{"formula": "rhombohedral Zn3GaAlS6", "sg": "R3m", "xc": "DFT-LDA", "theoretical E_gap [eV]": 0.00}